Formula; Space group; Case; Functional; Result
Co2PtTe6; P-31m; (11-20) surface, 10.0 Å film; HSE03; E_vac − EF 5.11 eV
ilmenite-type ZnGeO3; R-3; -; TASK; "computed maximum bandgap in the neighbourhood of the Fermi energy 4.231 eV; computed energy of the lowest unoccupied state relative to the highest occupied state 4.231 eV"